GGA-PBE predicts that CeY (R-3m) has a mean Fermi velocity ⟨vF⟩ of 1.443 10⁵ m/s, a spin polarization P close to the Fermi level of 48.38 % and a largest single-site spin moment (m_max) of 0.581 μB.
GGA-PBEsol predicts that TlAuBi2 (P4/mmm) (remark: doubtful) has a mean Fermi velocity ⟨vF⟩ of 7.518 10⁵ m/s.